{"compound": "amorphous InGaZnO4 generated with a cooling rate of 3 K/ps", "system": "Ga atom (bonded to 4 O at 1.81 to 1.97 Å) (the lower in coupling of 2 such), quenched, defect-free, sample ID 2", "method": "LAK on r2SCAN geometries", "remark": "such values missed their lab check; a learned potential made the glass", "⁷¹Ga quadrupolar coupling constant C_Q [MHz]": -26.7}